Calculated properties

ZrP2 (zirconium diphosphide) (Pnma), at the r2SCAN equilibrium geometry, lattice constants ordered b < a < c by r2SCAN + spin-orbit coupling + Boltzmann transport with a constant mean free path (remark: not checked against measurements) -> orbital contribution to the transverse MR ratio (3-axis avg., B·λ = 100 T·nm) 2.6 %, orbital contribution to the transverse MR ratio (3-axis avg., B·λ = 1000 T·nm) 84 %, orbital Δρ_∥/ρ_0 averaged over three axes at Bℓ = 100 T·nm 0.80 %, orbital Δρ_∥/ρ_0 averaged over three axes at Bℓ = 1000 T·nm 19 %